Simulation summary

1. Sr5Tl3 in Fmmm: mTASK N(E) within ~0.4 eV of E$_{F}$ 0.827 states/eV per atom